Computed values

Task: estimate the r2SCAN with half a core hole result for an O atom (neighbours Ga at 1.86 Å (which has 4 O), Zn at 1.98 Å (4 O), Zn at 2.24 Å (4 O), In at 2.25 Å (5 O); 2.43 Å from the defect) at an O vacancy (charge +2; the missing O was bonded to 2 In, 1 Ga and 1 Zn; nearest metals Ga at 2.1 Å, In at 2.4 Å, Zn at 2.6 Å, In at 2.8 Å and Zn at 3.2 Å) in amorphous InGaZnO4 (remark: such values missed their lab check; a learned potential made the glass; includes a lasting rearrangement of the glass).
Answer: O K-edge onset energy relative to that of the same atom in the defect-free cell 0.13 eV and centre-of-gravity shift of the O K-edge absorption spectrum with respect to the same atom in the defect-free cell -0.32 eV